Calculations on rhombohedral GaAlO3 (gallium aluminum oxide) [R3c, #161] with PBE yield a density of 5.120 g/cm³, a mean distance to the nearest neighbour of 1.901 Å, a lattice constant a of 4.937 Å, a lattice constant c of 13.34 Å and a mean distance from the Ga site to its 6 nearest neighbours of 2.028 Å.
With PBE, we obtain for rhombohedral ZnSiPSb [R3m, #160] a density of 4.300 g/cm³, a mean distance to the nearest neighbour of 2.435 Å, a lattice constant a of 4.035 Å, a lattice constant c of 20.22 Å and a mean distance from the Sb site to its 4 nearest neighbours of 2.562 Å.